Calculated properties

harmonic transition-state theory on optB88-vdW//rev-vdW-DF2 gives MoO₂Cl(ads) → MoO₂(ads) + Cl(ads) on Si-terminated tetragonal MoSi₂(112) (remark: the same calculation in rev-vdW-DF2 missed its lab check on barriers; the surface itself rearranges) a log10 of the forward rate constant in s⁻¹ at 200 °C of 8.6, a log10 of the forward rate constant in s⁻¹ at 300 °C of 9.2, a log10 of the forward rate constant in s⁻¹ at 400 °C of 9.7 and a log₁₀(k_−1/s⁻¹), reverse step, per site with θ = 1 for each reacting adsorbate, T = 300 °C of 6.8. r²SCAN+rVV10 predicts that wz-GaN with a cation-site Y concentration of 8.33% (single-domain, fully relaxed Ga₄₄Y₄N₄₈ supercell, one special quasi-random structure) (remark: this method missed its lab check) has a piezo coefficient d33 of 4.9 pm/V, a piezo coefficient d31 of -2.3 pm/V, a piezo coefficient d15 of -3.8 pm/V and a d33,f with in-plane substrate clamping, along c of 3.39 pm/V. rev-vdW-DF2 predicts that the reaction CH2CCH* + O* → CH2CC* + OH* on Cu(111) (remark: this method missed its lab check) has a transition-state energy relative to the separately adsorbed reactants of 0.78 eV. HISS gives a substitutional lithium impurity at the zirconium site in monoclinic zirconium(IV) oxide (P2₁/c) (overall spin moment 0 μB when the defect charge is -1, 1 μB when it is -2) (remark: one charge is never the lowest (negative U); one vibration describes it poorly; the host also self-traps holes; from an extrapolated curve; such barriers missed their lab check, and real ones can be far lower) a ΔEb for h⁺ capture (Marcus), initial charge state -2 of 0.15 eV. r²SCAN+rVV10 predicts that the reaction YI* + 2 F* → Y vacancy + YF2I(g) at a top Y atom (originally bonded to 8 F) on (010) YF₃ (surface unit cell of 1.66 nm²) (remark: not checked against measurements) has an energy change on desorption of the etch product of 6.41 eV. r²SCAN+rVV10 gives the reaction O-H* + MoO2Cl2 → O-MoO2Cl* + HCl at a full inhibitor layer of acetic acid (bound by AcOH + OH* → C2H3O2* + H2O; 3.4 per nm²) on amorphous SiO₂ with 4.1×10¹⁴ OH/cm² (1.45 nm² surface unit cell) (remark: not checked against measurements; one patch of a glass that a learned potential made; the slab has a lower form) a transition-state energy relative to the separated reactants of 0.55 eV, a surface reaction barrier starting from the adsorbed state of 1.36 eV, a reaction energy to the adsorbed products, relative to the separated reactants of -0.06 eV and a ΔE_rxn (separated reactants → separated products) of 0.34 eV. HSE06 on r²SCAN geometries gives a Zn atom (neighbours O at 1.89, 1.99, 2.02 and 2.04 Å; nearest metal In at 3.03 Å; 5.02 Å from the defect) at an O vacancy holding one H (charge 0; as H on metal; the missing O was bonded to 2 In and 2 Zn; nearest metals Zn at 1.9 Å, In at 2.0 Å, Zn at 2.0 Å, In at 2.5 Å and In at 3.5 Å) in a-In–Ga–Zn–O with cation ratio In:Ga:Zn = 2:1:3 (remark: not checked against measurements; a learned potential made the glass; it may ionize in a larger cell; the isotropic part lacks core polarization; this form is never the stable one in HSE06) an A_iso(⁶⁷Zn) of 25.6 MHz, a principal ⁶⁷Zn HFCC (smallest in magnitude) of 24.7 MHz, a principal ⁶⁷Zn HFCC (middle in magnitude) of 24.9 MHz and a principal value of A(⁶⁷Zn) with the largest magnitude of 27.3 MHz. ωB97M-V//ωB97X-D3(BJ) gives gaseous LuI (name: lutetium monoiodide) (remark: not checked against measurements; includes a large, rough spin-orbit shift; probably a little low, as the bonds to iodine come out too short) a VEA of 0.21 eV. r²SCAN-D4/SMD//B3LYP-D4 gives the aqueous cleavage of the Sn-O bond of Sn(CH3)(OH)2-OSn(OH)2CH3 (a cluster model of a tin-oxo resist) by acid hydrolysis with H3O⁺ (hydrolysis reaction, 3 additional explicit waters, etchant concentration 1 mol/L) (remark: this method missed its lab check; the change with temperature is unreliable; rough, as its top isn't a saddle; the metal has fewer neighbors than in many solids, so may react far more easily than its film; the metal may hold too few waters; ωB97M-V's barriers on metals are below measured ones; forms with a further bridge, which can be much lower, were left out) a log10 of the pseudo-first-order Eyring rate constant per bond in s⁻¹ at 80 °C and 1 mol/L etchant of 11.0 and a log10 of the pseudo-first-order Eyring rate constant per bond in s⁻¹ at 160 °C and 1 mol/L etchant of 11.4. rev-vdW-DF2 gives Pd_Se in free-standing monolayer 2H-WSe₂ a favored charge state with the Fermi energy at the gap centre of 0.00 e. optB88-vdW on rev-vdW-DF2 geometries predicts that an ordered monolayer of the thiol C18H38S (R-SH → RS* + ½ H2, R = octadecyl) on Au(111) (clean surface) (areal density 4.58 nm⁻², 1-molecule supercell) (remark: not checked against measurements; noisy by about 0.05 eV; without the herringbone reconstruction) has a bare-substrate work function of 5.48 eV. DFT (r2SCAN) predicts that a Ga atom (bonded to 4 O and 1 H; to 4 O without the defect; 1.75 Å from the defect) at interstitial H (charge -1; as H on metal; nearest metals Ga at 1.7 Å, Ga at 1.8 Å, Ga at 2.6 Å, Ga at 3.2 Å and Ga at 3.4 Å) in Ga₂O₃ with an amorphous structure (remark: such values missed their lab check; a learned potential made the glass; usually not the lowest form at this charge) has a C_Q(⁷¹Ga) of 14.2 MHz and a η (EFG) of 0.27. ωB97M-V//PBE0-D3(BJ) predicts that the gas-phase reaction Ti(C5Me5)(OMe)3 + SiH4 → Ti(C5Me5)H(OMe)2 + SiH3(OMe) (remark: not checked against measurements) has a reaction enthalpy change, ΔH_rxn (298 K) of 39.1 kJ/mol, a Gibbs free energy of reaction at 298 K and 1 bar of 29 kJ/mol, a Gibbs free energy of reaction at 500 K and 1 bar of 22 kJ/mol and a Gibbs free energy of reaction at 700 K and 1 bar of 14 kJ/mol. scalar-relativistic Hartree-Fock gives the niobium–tin neutral-atom pair in isolation (lowest-energy electronic solution found, vs. two non-interacting atoms) (remark: not checked against measurements) a V(r = 1.4 Å) of 51.51 eV, a V(r = 1.5 Å) of 35.32 eV, a V(r = 1.6 Å) of 24.36 eV, a V(r = 1.8 Å) of 11.31 eV, a V(r = 2 Å) of 4.855 eV and a V(r = 2.2 Å) of 1.782 eV. scalar-relativistic Hartree-Fock predicts that the calcium–platinum neutral-atom pair in isolation (lowest-energy state found, zero impact parameter, as a function of c.m. collision energy) (remark: not checked against measurements) has a classical turning point at 300 eV of 0.856 Å, a classical turning point at 1000 eV of 0.629 Å and a classical turning point at 3000 eV of 0.445 Å. DFT (LDA) gives (Ca, V)-codoped AlN in the rocksalt structure (4.17% and 2.08% of cation sites, respectively) (relaxed lattice parameters and positions (zero stress), one Al₄₅Ca₂VN₄₈ SQS, no configurational averaging) (remark: the same calculation in r2SCAN+rVV10 missed its lab check) a total energy difference with respect to the wurtzite phase of 191.3 meV per formula unit.